Relaxed structures from a DFT study of the reaction MoF5* → MoF4* + F* on Si-terminated Mo3Si(110) precovered with 14.8 F per nm²

They can include metastable forms and reference structures, such as a clean host or a free molecule. Learned potentials proposed many of the starting structures, and made any amorphous part.

A slab (F20Mo48Si24), relaxed in rev-vdW-DF2 with the first 32 atoms held:
92
Lattice="11.9807 0 0 -3.9936 11.2955 0 0 0 22.5" pbc="T T F"
Si 5.99 0 6
Si 9.984 1.412 6
Si 1.997 2.824 6
Si 5.99 4.236 6
Si -1.997 5.648 6
Si 1.997 7.06 6
Si 5.99 8.472 6
Si -1.997 9.884 6
Mo 0.499 0.706 6.865
Mo 3.494 0.706 6.865
Mo -0.499 3.53 6.865
Mo 8.486 3.53 6.865
Mo 4.493 6.354 6.865
Mo 7.488 6.354 6.865
Mo 0.499 9.178 6.865
Mo 3.494 9.178 6.865
Mo 7.987 0.706 7.729
Mo 5.99 2.118 7.729
Mo 3.994 3.53 7.729
Mo 1.997 4.942 7.729
Mo 0 6.354 7.729
Mo -1.997 7.766 7.729
Mo 7.987 9.178 7.729
Mo 5.99 10.589 7.729
Mo 1.498 2.118 8.594
Mo 10.483 2.118 8.594
Mo 6.489 4.942 8.594
Mo 9.485 4.942 8.594
Mo 2.496 7.766 8.594
Mo 5.491 7.766 8.594
Mo -1.498 10.589 8.594
Mo 1.498 10.589 8.594
Si 4.026 1.439 9.398
Si 8 2.817 9.427
Si 0.005 4.266 9.407
Si 7.996 7.074 9.422
Si -0.029 8.455 9.408
Si 4.016 9.9 9.424
Si 7.984 11.267 9.422
Si 4.005 5.663 9.458
Mo 2.525 3.605 10.274
Mo 9.444 0.669 10.414
Mo 6.558 0.798 10.38
Mo 5.453 3.513 10.397
Mo 1.484 6.31 10.392
Mo -1.459 6.437 10.412
Mo -2.57 9.096 10.43
Mo 6.516 9.261 10.421
Mo 2.017 0.751 11.049
Mo 1.986 9.223 11.047
Mo 0.006 10.612 11.018
Mo 0.001 2.129 11.094
Mo 10.003 3.595 11.107
Mo 7.963 4.926 11.099
Mo 5.992 6.404 11.117
Mo 3.977 7.778 11.138
Mo 4.38 1.998 11.985
Mo 7.607 2.292 12.002
Mo 0.462 4.749 11.982
Mo 3.474 4.955 12.019
Mo 8.323 7.527 12.027
Mo -0.305 7.937 11.983
Mo 4.33 10.438 11.997
Mo 7.596 10.849 12.01
Si -1.889 10.048 12.7
Si 1.975 2.765 12.775
Si 1.72 11.16 12.879
Si 6.419 4.674 13.235
Si 9.913 5.116 13.202
Si 5.704 7.971 13.223
Si 10.541 1.957 13.267
Si 2.521 7.616 13.289
F 4.802 4.48 13.747
F 9.564 6.72 13.699
F 0.862 7.423 13.705
F 5.318 9.558 13.749
F 3.253 11.284 13.719
F 10.712 0.332 13.809
F 8.935 1.906 13.772
F 6.678 3.062 13.83
F 7.319 8.204 13.83
F -1.097 9.049 13.813
F -0.463 5.248 13.879
F 2.81 6.081 13.913
F -3.056 10.43 13.855
F 0.937 11.014 14.3
F 2.049 2.394 14.358
F 9.295 4.416 14.505
F 6.961 5.433 14.533
F 5.147 7.251 14.545
F 2.825 8.573 14.539
F -0.744 2.598 14.556
